{"compound": "W4S7Se", "space_group": "#8", "method": "PBE+D3(BJ)", "calculated widest gap in the density of states around E_F [eV]": 0.875, "calculated occupied-unoccupied gap [eV]": 0.875}
{"compound": "silicon (Si)", "space_group": "#166", "system": "substitutional germanium dopant, +1% biaxial strain in the (111) plane, 1/32 doping", "measured": "undoped Si (phase not stated): band gap 1.12 eV (298 K, indirect, bulk)", "method": "HSE06@PBE", "remark": "doubtful: the k-points may have missed a band edge, or a crossing of bands", "calculated widest gap in the density of states around E_F [eV]": 1.115, "calculated occupied-unoccupied gap [eV]": 1.115}
{"compound": "InGa4P3As2", "space_group": "#8", "system": "neutral indium-on-gallium antisite defect (site 2 of 4), 30-atom host supercell", "method": "HSE06@PBE", "calculated widest gap in the density of states around E_F [eV]": 0.863, "calculated occupied-unoccupied gap [eV]": 0.863}
{"compound": "rutile titania", "space_group": "#136", "system": "at a (001) biaxial strain of +1.2%", "measured": "unstrained TiO2 (rutile, P42/mnm): band gap 3.0 eV", "method": "DFT (LDA)", "calculated widest gap in the density of states around E_F [eV]": 1.841, "calculated occupied-unoccupied gap [eV]": 1.841}
{"compound": "AgBiSCl2", "space_group": "#63", "system": "tin incorporated on the bismuth sublattice, 1 of 6 replaced", "method": "LAK", "calculated widest gap in the density of states around E_F [eV]": 1.587, "calculated occupied-unoccupied gap [eV]": 0.000}
{"compound": "Tl3ClBr2", "space_group": "#187", "system": "ε_biaxial = -2.4%, strain plane (0001) in the ordered-cell basis", "method": "AM05", "calculated widest gap in the density of states around E_F [eV]": 2.168, "calculated occupied-unoccupied gap [eV]": 2.168}
{"compound": "GaAlSb2", "space_group": "#156", "system": "tin incorporated on the aluminum sublattice (site 1 of 3), 1 of 12 replaced", "method": "DFT-r2SCAN", "calculated widest gap in the density of states around E_F [eV]": 0.293, "calculated occupied-unoccupied gap [eV]": 0.000}
{"compound": "zincblende indium(III) phosphide", "space_group": "#216", "measured": "band gap 1.35 eV (cubic (-43m))", "method": "PBE+D3(BJ)", "calculated widest gap in the density of states around E_F [eV]": 0.463, "calculated occupied-unoccupied gap [eV]": 0.463}